Simulation summary

r2SCAN gives SnGe₃Si₈ [P1] an a of 3.931 Å, a b of 6.500 Å and a unit-cell parameter c of 10.42 Å.
PBE predicts that Sn at the Ti position (Sn_Ti) in a sheet of titanium trichloride (1 in 8) has an a of 6.290 Å, an out-of-plane distance between the outermost atoms of 2.869 Å, an average of the 6 shortest interatomic distances from the doping site of 2.762 Å and a ΔA_atom/A_atom of 5.124 %.